cobalt molybdenum fluoride (CoMoF6) (R-3) was studied in r²SCAN+U, where its distance between the nearest molybdenum and fluorine atoms equals 1.97 Å and its distance between the nearest cobalt and fluorine atoms equals 2.03 Å. lanthanum tin telluride (La10Sn3Te3) (P-62m) was studied in r²SCAN, where its distance between the nearest lanthanum and tellurium atoms equals 3.24 Å, its distance between the nearest lanthanum and tin atoms equals 3.25 Å and its shortest La–La distance equals 3.34 Å. Within r²SCAN, the Zr-V-Al compound ZrVAl (P4mm) is found to have a shortest V–V distance of 2.54 Å, a distance between the nearest vanadium and aluminum atoms of 2.71 Å, a distance between the nearest zirconium and vanadium atoms of 2.86 Å and a distance between the nearest zirconium and aluminum atoms of 2.95 Å. the La-Pd-Sn compound La2PdSn3 (Cm) was studied in r²SCAN, where its distance between the nearest palladium and tin atoms equals 2.67 Å and its distance between the nearest lanthanum and tin atoms equals 3.27 Å. Within r²SCAN, magnesium rhodium indium germanide (Mg3RhIn3Ge2) (P-62m) is found to have a distance between the nearest rhodium and indium atoms of 2.71 Å, a distance between the nearest indium and germanium atoms of 2.77 Å and a distance between the nearest magnesium and rhodium atoms of 2.81 Å. Within r²SCAN, the La-Pt-Sn compound LaPtSn2 (Cmcm) is found to have a distance between the nearest platinum and tin atoms of 2.67 Å, a distance between the nearest lanthanum and tin atoms of 3.27 Å and a distance between the nearest lanthanum and platinum atoms of 3.45 Å. Within r²SCAN+rVV10, K3Sc2NpTe6 (C2/m) is found to have a distance between the nearest scandium and tellurium atoms of 2.97 Å, a distance between the nearest neptunium and tellurium atoms of 3.13 Å and a distance between the nearest potassium and tellurium atoms of 3.39 Å. niobium molybdenum silicide (Nb5Mo5Si6) (Cm) was studied in r²SCAN, where its shortest Si–Si distance equals 2.49 Å, its shortest Nb–Nb distance equals 2.50 Å, its distance between the nearest molybdenum and silicon atoms equals 2.54 Å and its distance between the nearest niobium and silicon atoms equals 2.57 Å. Within r²SCAN, lanthanum gallium silicide (LaGa2Si2) (P-3m1) is found to have a distance between the nearest gallium and silicon atoms of 2.50 Å and a distance between the nearest lanthanum and silicon atoms of 3.14 Å. Within r²SCAN, indium tin sulfide (In2SnS4) (Pnma) is found to have a distance between the nearest indium and sulfur atoms of 2.48 Å and a distance between the nearest tin and sulfur atoms of 2.67 Å. Within r²SCAN, the Mg-Cu-Au compound Mg4Cu3Au (P4/mmm) is found to have a distance between the nearest magnesium and copper atoms of 2.71 Å and a distance between the nearest magnesium and gold atoms of 2.76 Å. Within r²SCAN, the Sc-Ir-Ga compound Sc3Ir2Ga (P4/mmm) is found to have a distance between the nearest scandium and iridium atoms of 2.77 Å and a distance between the nearest scandium and gallium atoms of 2.87 Å. Within r²SCAN+U, rubidium lanthanum plutonium oxide (Rb4La3PuO8) (R-3m) is found to have a distance between the nearest plutonium and oxygen atoms of 2.42 Å, a distance between the nearest lanthanum and oxygen atoms of 2.45 Å and a distance between the nearest rubidium and oxygen atoms of 2.97 Å. Within r²SCAN+rVV10, NH4AuI3 (P-1) is found to have a distance between the nearest nitrogen and hydrogen atoms of 1.02 Å, a distance between the nearest hydrogen and iodine atoms of 2.60 Å and a distance between the nearest gold and iodine atoms of 2.64 Å. Within r²SCAN, NbPtGa2 (P4/mmm) is found to have a distance between the nearest niobium and gallium atoms of 2.77 Å and a distance between the nearest platinum and gallium atoms of 2.77 Å. Li4Ni2(HPO4)3(PO4) (P1) was studied in r²SCAN+U, where its distance between the nearest hydrogen and oxygen atoms equals 0.97 Å, its distance between the nearest phosphorus and oxygen atoms equals 1.51 Å, its distance between the nearest lithium and oxygen atoms equals 1.91 Å and its distance between the nearest nickel and oxygen atoms equals 1.95 Å. Pd5Ag7 (C2/m) was studied in r²SCAN, where its distance between the nearest palladium and silver atoms equals 2.80 Å and its shortest Pd–Pd distance equals 2.81 Å. rubidium neptunium selenide (RbNpSe2) (R-3m) was studied in r²SCAN+rVV10, where its distance between the nearest neptunium and selenium atoms equals 2.97 Å and its distance between the nearest rubidium and selenium atoms equals 3.43 Å. Within r²SCAN, Ba2CaAg2CuF14 (C2/c) is found to have a distance between the nearest copper and fluorine atoms of 1.88 Å, a distance between the nearest silver and fluorine atoms of 2.05 Å, a distance between the nearest calcium and fluorine atoms of 2.28 Å and a distance between the nearest barium and fluorine atoms of 2.58 Å. LaYTeS (R3m) was studied in r²SCAN+rVV10, where its distance between the nearest yttrium and sulfur atoms equals 2.79 Å, its distance between the nearest lanthanum and sulfur atoms equals 2.87 Å and its distance between the nearest yttrium and tellurium atoms equals 3.14 Å. the Zr-Ti-Ru compound ZrTiRu (Cmcm) was studied in r²SCAN, where its distance between the nearest titanium and ruthenium atoms equals 2.62 Å and its distance between the nearest zirconium and ruthenium atoms equals 2.81 Å. CuP3O9 (P212121) was studied in r²SCAN, where its distance between the nearest phosphorus and oxygen atoms equals 1.48 Å and its distance between the nearest copper and oxygen atoms equals 1.95 Å. the Mo-Zn compound MoZn (I4/mmm) was studied in r²SCAN, where its shortest Mo–Mo distance equals 2.65 Å and its shortest Zn–Zn distance equals 2.66 Å. Within r²SCAN+rVV10, strontium silver bismuth antimonide (Sr2Ag2BiSb) (P-6m2) is found to have a distance between the nearest silver and bismuth atoms of 2.78 Å, a distance between the nearest silver and antimony atoms of 2.78 Å and a distance between the nearest strontium and antimony atoms of 3.50 Å. yttrium selenide (YSe) (P63/mmc) was studied in r²SCAN, where its distance between the nearest yttrium and selenium atoms equals 2.82 Å. Within r²SCAN, calcium magnesium sulfide (Ca2MgS3) (Immm) is found to have a distance between the nearest magnesium and sulfur atoms of 2.66 Å and a distance between the nearest calcium and sulfur atoms of 2.77 Å. barium gallium ruthenium oxide (Ba2GaRuO6) (Fm-3m) was studied in r²SCAN, where its distance between the nearest ruthenium and oxygen atoms equals 1.98 Å, its distance between the nearest gallium and oxygen atoms equals 2.02 Å and its distance between the nearest barium and oxygen atoms equals 2.82 Å. Within r²SCAN, yttrium indium silicide (Y6InSi2) (Immm) is found to have a shortest Si–Si distance of 2.39 Å, a distance between the nearest yttrium and silicon atoms of 2.87 Å and a distance between the nearest yttrium and indium atoms of 3.17 Å. YbNbF7 (P21/m) was studied in r²SCAN, where its distance between the nearest niobium and fluorine atoms equals 1.90 Å and its distance between the nearest ytterbium and fluorine atoms equals 2.15 Å. Within r²SCAN, Hf2FeCo2 (Immm) is found to have a distance between the nearest iron and cobalt atoms of 2.35 Å and a distance between the nearest hafnium and cobalt atoms of 2.65 Å. the Mg-Zn compound MgZn5 (Cmmm) was studied in r²SCAN, where its shortest Zn–Zn distance equals 2.66 Å and its distance between the nearest magnesium and zinc atoms equals 2.79 Å. PbPu(BO3)2 (R-3) was studied in r²SCAN, where its distance between the nearest boron and oxygen atoms equals 1.38 Å, its distance between the nearest plutonium and oxygen atoms equals 2.25 Å and its distance between the nearest lead and oxygen atoms equals 2.58 Å.